formula; symmetry; system; method; remark; result
hexagonal MnNiP; No. 189; -; PBEsol; -; "lattice constant a 5.779 angstrom; lattice parameter c 3.401 angstrom"
tetragonal VNi2Al; No. 123; neutral vanadium-on-Ni antisite defect, 32-atom host supercell; r2SCAN; -; "average outward movement of the atoms coordinating the defect site 0.045 angstrom; largest host-atom relaxation distance 0.138 angstrom"
HfCu8In3; Cm; Ag substituting for In (next to 12 Cu, 3 Hf and 1 In), 1 in 9; optPBE-vdW; doubtful: it includes the strain energy of another functional's geometry; substitutional energy -0.28 eV
L12 PtCu3; -; Re on the Cu site (ReCu), 1 out of 24; r2SCAN; -; near-Fermi-level density of states (DOS, window half-width ≈ 0.4 eV) 0.400 states/eV per atom
cubic MgPd2Cu; No. 225; (1 1 0) surface plane, 6.4 Å thick film; HSE06; -; near-Fermi-level density of states (DOS, window half-width ≈ 0.2 eV) 0.210 states/eV per atom
Li2Cu2TiS4; I-42m; -; LDA; -; hole effective mass mh* harmonically averaged over directions 0.875 mₑ
trigonal ordered WSSe0.5Te0.5; No. 156; neutral S vacancy (VS) (site 2 of 4), pure-element reservoirs, 36-atom supercell; r2SCAN; doubtful: it includes the strain energy of another functional's geometry; energy of formation 3.69 eV
monoclinic ordered Cd0.25Zn0.75Se; No. 8; neutral Zn vacancy (VZn) (site 3 of 3), 32-atom host supercell; r2SCAN; -; "average outward movement of the atoms coordinating the defect site -0.056 angstrom; largest host-atom relaxation distance 0.258 angstrom"